Calculated properties

a free-standing (111) slab of polar orthorhombic (Pca21) Hf0.5Zr0.5O2 with 10 cation layers (polar axis c, Hf and Zr in alternate planes, with 4 H2O taken up on each face and 1 × (H⁺ taken off on the positive face and H⁺ added on the negative face) per 45 Å² cell) was studied in one-shot HSE06 on r2SCAN+rVV10 orbitals and geometries (remark: not checked against measurements; some molecules are loosely bound and turn easily; sensitive to the arrangement of H), where its ionisation potential shift relative to the clean slab (measured from the bulk valence band maximum, averaged over the two faces) equals -1.84 eV.

a substrate-free HfO2 film 2 cation layers thick, cut parallel to the (001) plane of the tetragonal P42/nmc crystal (indexed on a 3.6 × 3.6 × 5.2 Å cell, with 2 H2O taken up on each face per 25 Å² cell) was studied in HSE06 on r2SCAN+rVV10 geometries (remark: not checked against measurements; it may have no barrier to the lower form; the bare film was held to its symmetry; sensitive to the arrangement of H; only metastable), where its ionisation potential shift relative to the clean slab (measured from the bulk valence band maximum, averaged over the two faces) equals -2.03 eV.